Formula, Symmetry, Method, Result, observed
51R-SiC, R3m, DFT (r2SCAN), E_coh 6.44 eV/atom; ρ_calc 3.22 g/cc, "density = 3.218 g/cm³ (51R, 300 K); SiC (phase not stated): cohesive energy = 6.15 eV per atom"
LaCuGe3, Cmmm, DFT (r2SCAN), CIELAB lightness L* 79; a* (CIELAB colour) 0.00; b* 2; C* 2, -
La4Zn3Si, P4/mmm, DFT (r2SCAN), reflectance (λ = 450 nm) 57 %; reflectance (λ = 550 nm) 59 %; reflectance (λ = 633 nm) 59 %; reflectance (λ = 650 nm) 58 %, -
LiZnAsO4·H2O, Pna2_1, DFT (r2SCAN), C44 28.3 GPa; C55 17.1 GPa; C66 20.7 GPa, -
Hf3CuC, Cmcm, DFT (r2SCAN), wavelength of the reflectance dip 420 nm; reflectance at the dip minimum 32 %, -
Cu3OF5, P1, DFT (r2SCAN), "ωp 0.31 eV; rms electron group velocity at EF 0.82 ×10⁵ m/s; ρ·λ 466 ×10⁻¹⁶ Ω m²; ħω_p,min 0.17 eV; largest principal plasma frequency 0.48 eV; ρλ along the most favorable axis 214 ×10⁻¹⁶ Ω m²", -
Fe2CoSnC, Cmmm, DFT (r2SCAN), volume per atom 11.8 Å3/atom, -
CaCrAs2O7, P2_1/c, r²SCAN+U, EFG tensor eigenvalue Vzz for Ca 3.85 ×10²¹ V/m²; asymmetry parameter η of the Ca EFG tensor 0.70; modulus of the calcium nuclear quadrupole coupling e²Qq/h 3.80 MHz; maximum calcium nuclear quadrupole resonance (NQR) frequency 0.771 MHz; EFG tensor eigenvalue Vzz for Cr -2.52 ×10²¹ V/m²; asymmetry parameter η of the Cr EFG tensor 0.89, -
V6Mo, R-3, DFT (r2SCAN), "number of electrons in occupied 3d states per V atom 4.0; vanadium 3d band centre (filled states only, Fermi level at zero) -1.37 eV; number of electrons in occupied 4d states per Mo atom 5.5; molybdenum 4d band centre (filled states only, Fermi level at zero) -2.30 eV", -
PdInTe4, C2/m, r²SCAN+rVV10, C44 30.3 GPa; C55 24.5 GPa; C66 15.0 GPa; C15 -16.7 GPa; C25 3.6 GPa; C35 -13.2 GPa, -
LiErO2, P2_1/c, DFT (r2SCAN), bulk modulus B0 118 GPa, -
Nb2NiTe6, C2/m, r²SCAN+rVV10, absorption cross section per unit volume of a small sphere in water from 400 to 700 nm 12 μm²/μm³; absorption cross section per unit volume of a small sphere in water from 700 to 1350 nm 4.3 μm²/μm³, -